First-principles data

Within DFT (r2SCAN), the C_S-C_S complex in 2H-tungsten(IV) sulfide (2H polytype, at the measured lattice, charge -1, D3h symmetry, local vibrational mode: the 3rd highest of 5, shared by the defect's C and C) is found to have a harmonic vibrational frequency of 686 1/cm and an ω_harm (both defect ¹²C → ¹³C) of 660 1/cm.

2H-MoTe₂:Sb (P63/mmc, [Sb] = 2.6×10²⁰ cm⁻³, 1% of Te sites) (non-SOC calculation, bulk layered phase, ordered array of charge-neutral dopants, undoped lattice constants from r2SCAN+rVV10) was studied in LAK on r²SCAN+rVV10 geometries (remark: not checked against measurements), where its p/N_A equals 1.

Within harmonic transition-state theory on rev-vdW-DF2, the reaction HCOOH* + Br* → HCOO* + HBr* on Mo(321) precovered with 6.3 Br per nm² (1.11 nm² cell) (remark: this method missed its lab check on clean surfaces' barriers; the layer rearranges into a higher form than its reference, and a lower one may exist) is found to have a log10 of the forward rate constant in s⁻¹ at 200 °C, per site at unit coverages of 1.7, a log10 of the forward rate constant in s⁻¹ at 300 °C, per site at unit coverages of 3.8, a log10 of the forward rate constant in s⁻¹ at 400 °C, per site at unit coverages of 5.2 and a log10 of the site-normalized backward rate constant in s⁻¹ at unit coverages, 300 °C of 9.6.

Within hybrid DFT (HSE06), Os_Ti in rutile (titanium(IV) oxide) (charge 0, spin 1, about D2h symmetry, nucleus: O with 3 Ti at 1.94 to 1.98 Å, 4.59 Å from the atom with the most spin, mean of 8 alike) is found to have an oxygen-17 hyperfine interaction tensor eigenvalue closest to zero of 0.09 MHz, a ¹⁷O principal hyperfine coupling constant (middle by magnitude) of 0.14 MHz, a largest-magnitude principal value of the ¹⁷O hyperfine tensor of -0.58 MHz and a core correction A_1c to the ¹⁷O Fermi-contact hyperfine coupling of 0.13 MHz.

An O atom (bonded to H and C; donating an H bond to O) of intact adsorbed acetylacetone (enol) on bare (111)-oriented platinum surface (surface coverage 0.94 nm⁻²) was studied in RPBE ΔSCF on r²SCAN+rVV10 geometries (remark: its lab check passed, but had no case like this), where its O 1s core-level binding energy relative to E_F (calibrated against one experimental peak) equals 532.17 eV.

Cu on Sn's site in rutile SnO2 (P42/mnm) (charge -1, 2 unpaired electrons, no free-carrier scattering, 1e20 defects/cm³, 300 K, relaxation-time approximation) was studied in HSE06 (partly with r²SCAN force constants) + T-matrix and Boltzmann transport (remark: the same calculation in r2SCAN missed its lab check on dopants that give free carriers; the defect's scattering is probably a little low; leaves out scattering by the defect's spin or reorientation), where its frequency below which phonons carry 50% of the heat equals 2.8 THz and its phonon mean free path at 50% cumulative thermal conductivity equals 83 nm.

Within LAK on r²SCAN geometries, InAlP₂:Si (P-4m2, [Si] = 6.8×10²⁰ cm⁻³, 6.25% of In sites) (ordered alloy, periodically repeated neutral dopants, lattice constants fixed at the undoped r2SCAN values, no SOC) (remark: the same calculation in HSE06 missed its lab check; the sampled k-points may miss some valleys) is found to have a conductivity effective mass of the undoped host with an equal electron concentration in jellium of 0.463 m_e and an unscreened ω_p of the jellium-compensated pristine host at equal electron concentration of 1.42 eV.

Within ωB97M-V//r²SCAN+rVV10, the etch step (*Si)3SiCl + Br2(g) → (*Si)2SiBrCl + *SiBr (Br2 breaking the Si-Si back bond) on Si(111), with one Cl on each top Si atom (1.15 nm² cell) (remark: not checked against measurements; an adsorbed atom ends beneath the surface) is found to have an energy of reaction at the most stable site found, referenced to the separated reactants of 2.29 eV.

The Zr_Y-Ca_Y complex in cubic yttrium sesquioxide (minimum-energy configuration at every charge state) was studied in DFT (r2SCAN) (remark: not checked against measurements), where its trap level E_t − E_v (0/−1) equals 4.62 eV, its pressure coefficient of the (0/-1) charge transition level with respect to the valence band edge equals 17 meV/GPa and its pressure coefficient of the (0/-1) transition level relative to the conduction band, as depth below the CBM equals 10 meV/GPa.

Within ωB97X-D3(BJ), the transition state of the gas-phase silylation MoH2Cp2 + Si2Cl6 → MoH(SiCl3)Cp2 + SiHCl3 (on the singlet potential energy surface) is found to have a length of the Mo-H bond being cleaved of 1.73 angstrom, a Mo-H Mayer bond order (breaking bond) of 0.42, a breaking-bond distance r(Si–Si) of 2.92 angstrom, a breaking Si···Si Mayer bond order of 0.43, a forming Mo–Si bond length of 2.56 angstrom and a Mayer bond order of the forming Mo-Si bond of 0.84.

inward diffusion of N at the Si-terminated TaSi2(10-12) surface (the most weakly bound atom of an adsorbed layer of 4.9 N atoms/nm² (5 per cell), with the others left on the surface, from its most stable site on the surface to that up to 2.15 Å deep) was studied in r²SCAN+rVV10 on rescaled rev-vdW-DF2 geometries (remark: not checked against measurements), where its overall classical barrier height (ZPE excluded) equals 1.06 eV.

Within RPBE ΔSCF on r²SCAN+rVV10 geometries, a C atom (in C12H35HfN4; bonded to 3 H and N; one of 4 alike) of reacted Hf(NEtMe)4 (turned into C12H35HfN4 (with H3 from the slab, on O)) on TiN(111), with a full layer of O in the places of the next N, and H on one O in three (coverage 0.62 per nm²) (remark: its lab check passed, but had no case like this; an idealized termination; other products may be lower; the hole is probably overscreened in this small cell) is found to have a C 1s core-level binding energy relative to E_F (calibrated against one experimental peak) of 286.94 eV.

Within harmonic transition-state theory on RPBE//rev-vdW-DF2, the reaction SiFI3* → SiFI2* + I* on Ni/Si-terminated NiSi(010) (axes b < a < c) (remark: it probably has a faster way to split; no saddle, as the path falls straight to the products; a reactant or product has no intact minimum) is found to have a log10 of the site-normalized backward rate constant in s⁻¹ at unit coverages, 300 °C of 2.5.

Within r²SCAN+rVV10 on rescaled rev-vdW-DF2 geometries, one scandium atom incorporated in gamma-phase TiAl at the aluminum lattice site 5.5 Å below the (110) surface terminated by aluminum (hkl relative to the axes of the 4-atom unit cell) (remark: the same calculation in rev-vdW-DF2 missed its lab check on pure metals; the slab may have a lower magnetic state) is found to have a substitutional energy of Sc at the Al site (μ_Sc and μ_Al from the pure solids) of 1.77 eV.

Within r²SCAN+rVV10, an unsupported 6-cation-layer (010) slab cleaved from ferroelectric o-HfO₂ (Pca21) (polar c axis, coverage of 2 NH₃ per 26 Å² on each face) (remark: the same calculation in HSE06 missed its lab check; sensitive to the arrangement of H; the k-mesh can miss a band edge) is found to have an E_vac − E_VBM(bulk) averaged over both surfaces of 4.51 eV.

Within hybrid DFT (HSE06), the Mn_Ga-F_N complex in alpha-gallium mononitride (minimum-energy configuration at every charge state) (remark: it may have changed its form; a charge isn't stable at this strain; not checked against measurements) is found to have a (+1/-1) charge transition level above the VBM at +2% biaxial strain in the (001) plane of 2.965 eV.